DFT results

Sb₃Te₂ in #166 by SCAN+rVV10 (remark: doubtful: it includes the strain energy of another functional's geometry) => formation energy 0.0 eV per atom